Simulation summary

With LDA, we obtain for CsGaCl3 (space group #221) (started as Pm-3m) a volume per atom of 25.3 Å³/atom.